AlCaGeF in No. 129; DFT (r2SCAN); average Bader charge of Ca 1.60 e; average Bader charge of Al 1.77 e; average Bader charge of Ge -2.49 e; average Bader charge of F -0.88 e
Rh₄BiGd₃O₁₄ in No. 166; DFT (r2SCAN); average Bader charge of Gd 2.18 e; average Bader charge of Bi 2.09 e; average Bader charge of Rh 1.63 e; average Bader charge of O -1.08 e
CdCa₃Se₄ in No. 123; r²SCAN+rVV10; average Bader charge of Ca 1.49 e; average Bader charge of Cd 0.91 e; average Bader charge of Se -1.35 e
Mg6Pt2Sn in Immm; DFT (r2SCAN); average Bader charge of Mg 1.46 e; average Bader charge of Pt -3.25 e; average Bader charge of Sn -2.27 e
CuPd₆Cr₂ in No. 69; DFT (r2SCAN); average Bader charge of Cr 0.96 e; average Bader charge of Pd -0.34 e; average Bader charge of Cu 0.12 e
TaW in Cmme; DFT (r2SCAN); average Bader charge of Ta 0.24 e; average Bader charge of W -0.24 e
Rb4NaCe3Se8 in R-3m; r²SCAN+rVV10; average Bader charge of Rb 0.79 e; average Bader charge of Na 0.86 e; average Bader charge of Ce 1.87 e; average Bader charge of Se -1.20 e
In₃Ru₂Ce₃ in No. 12; DFT (r2SCAN); average Bader charge of Ce 1.16 e; average Bader charge of Ru -1.01 e; average Bader charge of In -0.49 e
Cu₃RhHf₂ in No. 99; DFT (r2SCAN); average Bader charge of Hf 1.57 e; average Bader charge of Rh -1.18 e; average Bader charge of Cu -0.66 e
RhW₃Nb₄ in No. 47; DFT (r2SCAN); average Bader charge of Nb 0.83 e; average Bader charge of W -0.69 e; average Bader charge of Rh -1.26 e
VAlMg₃₀O₃₂ in No. 123; r²SCAN+U; average Bader charge of Mg 1.74 e; average Bader charge of Al 2.57 e; average Bader charge of V 0.98 e; average Bader charge of O -1.74 e
NiVP₂ in No. 62; DFT (r2SCAN); average Bader charge of V 1.20 e; average Bader charge of Ni 0.10 e; average Bader charge of P -0.65 e